formula, space group, case, functional, remark, lattice contribution to the thermal conductivity at 200 K [W/mK], lattice contribution to the thermal conductivity at 400 K [W/mK], lattice contribution to the thermal conductivity at 600 K [W/mK]
3C-SiC, F-43m, "interstitial B, charge +3, no free-carrier scattering, 1e20 defects/cm³", HSE06 (partly with r2SCAN force constants) + T-matrix and Boltzmann transport, the same calculation in r2SCAN missed its lab check on dopants that give free carriers; the defect's scattering is probably a little low; may not be converged in the phonon mesh, 631, 259, 169